crystal & system & theory & remark & average ICOHP between an added I atom in an fcc hollow and its 3 bonded Rh neighbors [eV] & average I-Rh bond order (ICOBI) for added I at an fcc hollow site bonded to 3 Rh \\
\hline
I/Rh(111) with 5.4 I atoms nm⁻² adsorbed on the originally clean surface & 0.75 nm² cell & r²SCAN+rVV10 & from a provisional projection; r2SCAN+rVV10's magnetism here may be an artefact & -1.74 & 0.30 \\